Calculated properties

ZnCaBa (I4mm, tetragonal) by DFT-PBEsol -> bulk modulus 20 GPa
Be3Cd3Se2Te4 (P3m1) by DFT-PBEsol -> bulk modulus 49 GPa
SrBa₂As₂ (P3̄m1, trigonal) by SOGGA -> bulk modulus 35 GPa
Zn₃AuPd₂ (P4/mmm, tetragonal) by PET-OMAD-S (machine-learned potential) -> bulk modulus 146 GPa
LaCuP (P63/mmc) by DFT-PBEsol -> bulk modulus 108 GPa
Hf2TaC3 (P-3m1) by DFT-r2SCAN -> bulk modulus 282 GPa
Ga₆CdZn₂Hf₃ (C2/m, monoclinic) by DFT-PBEsol -> bulk modulus 112 GPa
Zr2WMo3N6 (P312) by PET-OMat-S (machine-learned potential) -> bulk modulus 293 GPa